DFT results

Formula; Symmetry; System; Theory; Remark; V/N [A^3/atom]
C14H18Br2At2N2; P-1, triclinic; -; PBEsol; doubtful: the cell isn't fully relaxed; 13.3
SrCuMnGe2; F222, orthorhombic; F222 order; PET-OMat-S (machine-learned potential); not the ground state; 19.5